First-principles data

RbLiBi₂O₄ (C2)
functional: PBE
average distance from the Li site to its 6 nearest neighbors: 2.483 angstrom